Computed values

compound	case	theory	remark	defect transition level (+2/+1) above EV of GaAs [eV]	defect transition level (+2/0) above EV of GaAs [eV]	defect transition level (+1/0) above EV of GaAs [eV]
As_Ga near the Al2O3/As-terminated GaAs(001) interface	2.5 Å into GaAs from interface 2, lower As-terminated (001) GaAs against Al2O3, site bonded to 4 As	TASK	one site in one model; one charge is only metastable; the same calculation in HSE06 missed its lab check	-0.03	-0.10	-0.17